transition-state theory on HSE06-D3(BJ)//r2SCAN+rVV10 predicts that the reaction Mo(CO)6 → Mo(CO)5* + CO at a full inhibitor layer of 2,2,6,6-tetramethyl-3,5-heptanedione (enol) (bound by Hthd + OH* → C11H19O2* + H2O; 1.4 per nm²), less one molecule per cell, on amorphous SiO2 surface with an OH density of 4.1 nm⁻² (1.45 nm² surface unit cell, gas-phase pressure of 10 Pa) (remark: not checked against measurements; from a constrained structure, not a true saddle; one patch of a glass that a learned potential made; the slab has a lower form; with estimated vibrations) has a log10 of the net rate per site in s⁻¹, ignoring competing reactions (150 °C) of -8.4, a log10 of the net rate per site in s⁻¹, ignoring competing reactions (250 °C) of -6.9 and a log10 of the net rate per site in s⁻¹, ignoring competing reactions (350 °C) of -5.8.

transition-state theory on rev-vdW-DF2//r2SCAN+rVV10 gives the reaction [C5H7O2]* + Ru(cymene)(chd) → [C5H7O2]Ru(cymene)* + chd (Ru(cymene)(chd) = (1,3-cyclohexadiene)(p-cymene)ruthenium) at a full inhibitor layer of acetylacetone (enol) (bound by Hacac → C5H7O2* + ½ H2; 2.5 per nm²) on clean (0001) surface of ruthenium (1.57 nm² surface unit cell, gas-phase pressure of 10 Pa) (remark: not checked against measurements; from a constrained structure, not a true saddle; other bonds change too; the products lie above the transition state; with estimated vibrations) a log10 of the net rate per site in s⁻¹, ignoring competing reactions (150 °C) of -26.9, a log10 of the net rate per site in s⁻¹, ignoring competing reactions (250 °C) of -21.8 and a log10 of the net rate per site in s⁻¹, ignoring competing reactions (350 °C) of -18.3.

transition-state theory on r2SCAN+rVV10 predicts that the reaction Ru(dmbd)(CO)3 → Ru(dmbd)(CO)2* + CO* (Ru(dmbd)(CO)3 = tricarbonyl(2,3-dimethylbutadiene)ruthenium) at a full inhibitor layer of acetylacetone (enol) (bound by Hacac → C5H7O2* + ½ H2; 3.4 per nm²) on clean TiN(100) surface (1.78 nm² surface unit cell, gas-phase pressure of 10 Pa) (remark: not checked against measurements; from a constrained structure, not a true saddle; its electronic state is in doubt; the final products' energy is unknown; with estimated vibrations) has a log10 of the net rate per site in s⁻¹, ignoring competing reactions (150 °C) of -40.9, a log10 of the net rate per site in s⁻¹, ignoring competing reactions (250 °C) of -33.6 and a log10 of the net rate per site in s⁻¹, ignoring competing reactions (350 °C) of -28.7.

transition-state theory on rev-vdW-DF2//r2SCAN+rVV10 predicts that the reaction aniline → NHPh* + H* (by N-H scission, opening one of the surface's Si-N bonds) on (0001)-oriented β-Si3N4 surface exposing 6.0 Si-H sites/nm² and 6.0 NH sites/nm² (1.50 nm² surface unit cell, gas-phase pressure of 10 Pa) (remark: this method missed its lab check on sticking probabilities; the product can fall back, so it assumes a further step that takes 1 s; with estimated vibrations) has a log10 of the net rate per site in s⁻¹, ignoring competing reactions (150 °C) of -27.5, a log10 of the net rate per site in s⁻¹, ignoring competing reactions (250 °C) of -24.9, a log10 of the net rate per site in s⁻¹, ignoring competing reactions (350 °C) of -23.1 and a log10 of the net rate per site in s⁻¹, ignoring competing reactions (450 °C) of -21.8.